Simulation summary

Formula	Symmetry	System	Functional	Result
monoclinic AgCdI3	Cc, No. 9	-	hybrid DFT (HSE06)	calculated band gap 2.92 eV
tetragonal Mg6SbPN2	P4/mmm, No. 123	carriers: electrons	a model fitted to full electron-phonon transport (PBEsol, on bands fitted to HSE06's)	best power factor with electrons, as a mean over directions, by a model fitted to full matrix elements 26 μW/(cm K²)
orthorhombic Zr3As	Pnma, No. 62	-	DFT (r2SCAN)	density 6.91 g/cm³; energy above competing phases 32 meV/atom; cohesive energy 5.79 eV/atom; states at Fermi level 0.90 per eV per atom
Rh2CuH2	I4/mmm	-	DFT (r2SCAN)	net moment 0.16 μB/atom